According to SevenNet-0 (machine-learned potential), Zn2Sc2O5 (space group P63/mmc) (remark: without LO-TO splitting) has a highest phonon wavenumber at q = 0 (without LO–TO splitting) of 649 cm^-1.